Calculated properties

[PET-OMAD-S+D3(BJ) (machine-learned potential)] TiSnI8 (P2): formation enthalpy = -0.90 eV/atom
[DFT-PBEsol] B20 RuGe (P213): formation enthalpy = -0.31 eV/atom